DFT results

formula & symmetry & system & theory & remark & result \\
\hline
non-crystalline In–Ga–Zn oxide with [In]:[Ga]:[Zn] = 1:1:2 & - & In atom (with a share of the trapped electrons; neighbours O at 2.15, 2.16 and 2.24 Å; nearest metal In at 2.87 Å; 3.95 Å from the defect) at interstitial H (charge -1; as a hydroxyl; nearest metals Zn at 2.5 Å, Zn at 2.6 Å, Ga at 2.9 Å, In at 3.4 Å and Ga at 3.5 Å) & LAK on r2SCAN geometries & such values missed their lab check, which had only other elements; a learned potential made the glass; metals trap two of the electrons, and in HSE06 such forms are almost never as stable as charge +1; the sign means little, as η is near 1 & ¹¹⁵In quadrupolar coupling constant C_Q -299 MHz; asymmetry parameter of the nuclear quadrupole interaction 0.87 \\
Ge(001)-(2×1):H surface, apart from the reacting sites & - & reaction SiH2(g) → SiH2* (addition to dangling bonds; the Si atom bridges the two sites) at the two atoms of one dimer (bare Ge and bare Ge), cell cross-section 2.56 nm² parallel to the surface & HSE06-D3(BJ)//r2SCAN+rVV10 with a ωB97M-V cluster correction & not checked against measurements; a structure isn't fully relaxed & E_rxn (product vs. separated reactants) -2.98 eV \\
CH₃C adsorbed on the Ir (211) facet & - & - & rev-vdW-DF2 & this method missed its lab check & formation energy relative to CH₄(g) and H₂(g) 0.73 eV \\
decomposition of surface-bound BF₃ to surface-bound BF₂ and fluorine adatom on Mo(110) & - & - & rev-vdW-DF2 & this method missed its lab check & activation energy (E_a) relative to the adsorbed reactant state 0.37 eV; transition-state level on the energy profile, with the gas-phase reactant as zero -0.27 eV \\
SiH₂OC(CH₃)(CHC(CH₃)(O)) adsorbed on the Cu(111) surface & - & - & rev-vdW-DF2 & - & nearest-neighbour O_ads–Cu_surf distance 2.15 Å; nearest-neighbour Si_ads–Cu_surf distance 2.40 Å; r_max(C–C), adsorbate-internal bonds 1.51 Å; longest carbon-oxygen bond length in the adsorbate 1.33 Å; O–Si bond length in the adsorbate 1.75 Å; longest silicon-hydrogen bond length in the adsorbate 1.51 Å \\
fcc Ag Σ51(117)[11̄0] STGB & - & - & PBEsol & the same calculation in r2SCAN missed its lab check & specific grain boundary energy 0.531 J m⁻² \\
OsSi & Pm-3m & Os on Si's site paired with one Si vacancy & PBEsol & the same calculation in r2SCAN missed its lab check on diffusion in compounds; uses lower magnetic states in which it wasn't relaxed & defect formation energy (effective), E_f^eff, for the on-stoichiometry crystal at 300 °C 4.86 eV \\
non-crystalline In–Ga–Zn oxide with [In]:[Ga]:[Zn] = 3:1:1 & - & In atom (bonded to 5 O; 3.55 Å from the defect) at interstitial H (charge -1; as H on metal; nearest metals Ga at 1.6 Å, Ga at 2.1 Å, Ga at 3.1 Å, In at 3.2 Å and In at 3.2 Å) & HSE06 on r2SCAN geometries & such values missed their lab check, which had only other elements; a learned potential made the glass; usually not the lowest form at this charge & ¹¹⁵In quadrupolar coupling constant C_Q -205 MHz \\
CH₃O_ad → HCHO_ad + H_ad on δ-Ni₂Si (100) (Ni-terminated, axes b < a < c) & - & - & r2SCAN+rVV10//rev-vdW-DF2 & not checked against measurements & ΔE_rxn (species adsorbed separately) 0.66 eV \\
gaseous InMe(iBu) & - & name: isobutyl(methyl)indium & ωB97M-V//ωB97X-D3(BJ) & not checked against measurements & first vertical ionization energy 6.53 eV; adiabatic IE 5.55 eV; EA_vert 0.74 eV; EA_ad 1.30 eV; E(neutral) − E(anion) at the anion's equilibrium geometry 1.56 eV \\
zinc blende Al0.75Sc0.25N with La on 8.33% of the cation sites & - & stress-free, one quasi-random Al32Sc12La4N48 cell & PBEsol & not checked against measurements & relative energy with respect to the wurtzite phase 97.9 meV per formula unit \\
hydroxylated monoclinic ZrO2(-111), with 4.5 bridging OH per nm², carrying the product of MoCl5 → MoCl4* + Cl* & - & H2 adsorbed, cell footprint 1.33 nm² & transition-state theory on ωB97M-V//r2SCAN+rVV10 & not checked against measurements; the precursor's own reaction is doubtful; the reference surface relaxed to a lower form & log10(k_des/s⁻¹) for molecular desorption at 150 °C 12.8; log10(k_des/s⁻¹) for molecular desorption at 250 °C 13.0; log10(k_des/s⁻¹) for molecular desorption at 350 °C 13.0; log10(k_des/s⁻¹) for molecular desorption at 450 °C 13.1 \\
the gas-phase dissociation AlBr3(CO) → AlBr3 + CO & - & - & PBE0-D3(BJ)//ωB97X-D3(BJ) & not checked against measurements & BDE at 0 K 0.54 eV \\
gaseous SbCl3(NH3)⁺ & - & doublet, cation of: amminetrichloroantimony & ωB97X-D3(BJ) & - & E_ZPE 1.181 eV; lowest normal-mode frequency (harmonic) 48 cm-1; highest ν_harm 3548 cm-1 \\
clean (1̄11) face of HfO₂ in the monoclinic phase & - & C atom (in C4F5; bonded to 2 F and C) of reacted hexafluorobutadiene (split into C4F5 (on Hf and O) and F (on Hf)), adsorption density 0.76 nm⁻² & HSE06 ΔSCF on r2SCAN+rVV10 geometries & its lab check passed, but had no case like this; other products may be lower; less sure, as electrons probably drifted into a level that the hole pulls down & C 1s core ionization energy (relative to the vacuum level of the surface with no adsorbate, calibrated using one experimental peak) 295.83 eV \\
interstitial H near the monoclinic HfO₂(001)/amorphous SiO₂ interface & - & 1.5 Å from interface 1 in a-SiO₂, bonded to 1 O for q = +1 and to 1 Si for q = -1 & HSE06 & one site in one model; a metastable level; the H stays a proton, with its electrons on the stack's own atoms; this method missed its lab check; includes rebonding & vertical level above the valence band of monoclinic HfO₂, charge 0 to +1 4.02 eV; reorganization energy in the final charge state, q = 0 → +1 1.25 eV; offset ΔQ of the potential energy minima in the configuration coordinate diagram, +1/0 8.9 amu^½ Å \\
β-Ga₂O₃ & - & P_O, three-coordinate oxygen site (two Ga_tet neighbors), defect charge -1, P relaxed off-center, electron–phonon scattering not included, 1 × 10²⁰ defects per cm³, isotropic average & r2SCAN + T-matrix and Boltzmann transport & this method missed its lab check on dopants that give free carriers; the defect's scattering is probably a little low & κ_lat at 300 K with boundary scattering (L = 20 nm) 5.05 W/(m·K); κ_lat at 300 K with boundary scattering (L = 100 nm) 7.72 W/(m·K); κ_lat at 300 K with boundary scattering (L = 1000 nm) 11.5 W/(m·K) \\
regular Ga-O bond near the a-Al₂O₃/a-InGaZnO₄ interface & - & 2.3 Å into the amorphous InGaZnO4 from interface 1, total charge 0, reaction: among the atoms of Ga-O + H2, a step that breaks Ga-O, In-O, In-O, In-O, Zn-O, Zn-O, Zn-O, O-Al and H-H and forms In-O, In-O, Zn-O, Zn-H, Zn-O, O-H and O-Al & HISS + transition-state theory with a kT/h prefactor & one path at one site in one model; a more direct path may be much lower; may include a change elsewhere in the stack; not checked against measurements & log10 of the ZPE-corrected forward rate constant in s⁻¹ at 125 °C 0.6; log10 of the ZPE-corrected forward rate constant in s⁻¹ at 400 °C 5.8; log10 of the ZPE-corrected reverse rate constant in s⁻¹ at 125 °C 6.2; log10 of the ZPE-corrected reverse rate constant in s⁻¹ at 400 °C 9.2 \\
Pca2_1 Hf₀.₅Zr₀.₅O₂ (001) slab in vacuum (6 cation layers) & - & polar axis c, Hf and Zr in alternate planes, at -1.5% biaxial strain, bare, faces named by its polarization as cut & HSE06 on r2SCAN+rVV10 geometries & not checked against measurements & relative energy of the identically strained bulk counterpart (unstrained monoclinic P21/c bulk taken as zero) 89.3 meV per cation \\
silicon (100) surface, initially bare with p(2×2) buckled dimers, with 6.8 × 10¹⁴ F atoms/cm² adsorbed & - & simulation cell with a 1.18 nm² cross-section parallel to the surface & r2SCAN+rVV10 & - & mean net atomic charge (Bader) before modification, surface Si that gains 1 added F neighbors -0.01 e; ⟨q_Bader⟩ after modification, surface Si coordinated by 1 added F 0.89 e; ⟨d(Si–Si)⟩ of the intact back bonds before modification for surface Si bonded to 1 of the added F atoms 2.352 Å; average backbond length to Si after the modification for surface Si bound to 1 of the added F (intact backbonds only) 2.377 Å \\
a-SiO₂ with a surface OH coverage of 4.1 per nm² & - & trimethylaluminium adsorbed on a full inhibitor layer of acetic acid (bound by AcOH + OH* → C2H3O2* + H2O; 3.4 per nm²), less one molecule per cell,, cell footprint 1.45 nm² & ωB97M-V//r2SCAN+rVV10 & not checked against measurements; one patch of a glass that a learned potential made; the slab has a lower form & adsorption energy for molecular (undissociated) adsorption, negative if favourable -1.11 eV \\
non-crystalline In–Ga–Zn oxide with [In]:[Ga]:[Zn] = 2:1:1 & - & Ga atom (bonded to 4 O; 3.02 Å from the defect) at an O vacancy holding one H (charge -1; as H on metal; the missing O was bonded to 1 In, 1 Ga and 1 Zn; nearest metals Zn at 1.9 Å, In at 2.2 Å, Ga at 2.4 Å, Ga at 3.0 Å and Ga at 3.4 Å) & LAK on r2SCAN geometries & such values missed their lab check; a learned potential made the glass; metals trap two of the electrons, and in HSE06 such forms are almost never as stable as charge +1; includes a lasting rearrangement of the glass & gallium-71 quadrupolar coupling C_Q 24.6 MHz \\
the gas-phase dissociative electron attachment e⁻ + ZrCl4(PMe3) → ZrCl3(PMe3)⁻ + Cl & - & - & PBE0-D3(BJ)//ωB97X-D3(BJ) & not checked against measurements & thermodynamic threshold (T = 0 K) 3.57 eV \\
GaAs & F-43m & coherent twin boundary on (111), a rotation twin, under 3% compressive strain along the plane's normal, counting the work against that constant stress & LDA on r2SCAN geometries & - & fault-induced potential step ΔV (electron potential energy), crossing towards the cation face -0.002 eV \\
wurtzite AlN with Mg on 12.5% of the cation sites and Sn on 12.5% of the cation sites & - & stress-free, one quasi-random Al36Mg6Sn6N48 cell, single domain & HSE06 & not checked against measurements & 33 component of the piezoelectric stress tensor e 1.61 C/m²; 31 component of the piezoelectric stress tensor e -0.64 C/m²; 15 component of the piezoelectric stress tensor e -0.35 C/m²; piezoelectric modulus e31,f of a laterally clamped film -1.17 C/m² \\
protolytic ligand substitution of NbCl₅(g) with (CH₃)₂NNH₂(g) that produces Nb(CH₃N(CH₃)NH)Cl₄(g) and releases HCl(g) & - & - & ωB97X-D3(BJ) & - & entropy of reaction at 298 K and 1 bar -24.0 J/(mol K); ΔZPVE from reactants to products -12.3 kJ mol⁻¹ \\
RuCp2 adsorbed on fluorinated bixbyite Y2O3(111), with 3.1 bridging F per nm² & - & molecular adsorption, coverage 0.52 nm⁻² & RPBE-D3//r2SCAN+rVV10 & not checked against measurements & electronic adsorption energy ΔE_ads, exothermic negative -1.06 eV \\
gas-phase reaction Ti(N(CH3)2)4 + cyclo[CH2SiH2CH2SiH2] → Ti(CH2SiH2CH2SiH2N(CH3)2)(N(CH3)2)3 & - & second reactant: a molecular model of a carbosilane ring of two Si; surface modeled: a low-k organosilicate & ωB97M-V//ωB97X-D3(BJ) & not checked against measurements & ΔH_rxn at 298 K -67.8 kJ mol⁻¹; Gibbs free energy change for the reaction at 100 °C and 1 bar -1.9 kJ mol⁻¹; Gibbs free energy change for the reaction at 200 °C and 1 bar 16.2 kJ mol⁻¹; Gibbs free energy change for the reaction at 300 °C and 1 bar 34.2 kJ mol⁻¹; Gibbs free energy change for the reaction at 400 °C and 1 bar 52.1 kJ mol⁻¹ \\
CH₃OH adsorbed on the W (110) facet & - & - & rev-vdW-DF2 & - & nearest-neighbour O_ads–W_surf distance 2.24 Å; longest carbon-hydrogen bond length in the adsorbate 1.10 Å; C–O bond length in the adsorbate 1.45 Å; O–H bond length in the adsorbate 0.98 Å \\
surface decomposition of SiF₂I* to SiFI* + F* on the Si termination of TaSi₂(101̄2) & - & - & optB88-vdW//rev-vdW-DF2 & not checked against measurements & ΔE_rxn (species adsorbed separately) 0.50 eV \\
second intermediate in the aqueous cleavage of the Si-O bond of Si(OH)3-OH by acetic acid & - & 3 further explicit waters, etchant at 1 mol/L, associative path; at this point: adduct & ωB97M-V/SMD//B3LYP-D4 & - & Wiberg index of the scissile Si–O bond to the leaving group 0.43; IAO atomic charge at the Si centre 1.88 e; IAO atomic charge on the departing O atom -0.72 e \\
am-InGaZnO₄ & - & O atom (bonded to 2 In, 1 Ga and 1 Zn; to 1 In, 1 Ga and 1 Zn without the defect; 2.45 Å from the defect) at an O vacancy (charge +2; the missing O was bonded to 3 In and 1 Zn; nearest metals In at 2.2 Å, In at 2.4 Å, Zn at 2.5 Å, In at 2.5 Å and Zn at 3.1 Å) & HSE06 on r2SCAN geometries & such values missed their lab check; a learned potential made the glass & nuclear quadrupole coupling constant C_Q of ¹⁷O -2.20 MHz \\